Calculations on O interstitial defect in amorphous InGaZnO$_4$, cooling rate = 270 K/ps (at a site where it rests at charge 0 as a peroxide ion, with O bonded to In at 2.18 Å, In at 2.21 Å, and O bonded to In at 2.11 Å, Fermi level at the conduction band minimum, against ½O2) with r2SCAN meta-GGA (remark: a learned potential made the glass; not checked against measurements, and a related check on crystals missed; one site in one model) yield a formation energy in charge state 0 of 0.78 eV and a formation energy in charge state -2 of -0.75 eV.

Calculations on an isolated neutral Os–Au atom pair (lowest electronic state found, spin-unrestricted) with scalar-relativistic CCSD(T) (remark: less sure, as one determinant describes the pair poorly; unlike r2SCAN's) yield a N$_α$ − N$_β$ at R = 2 Å of 3.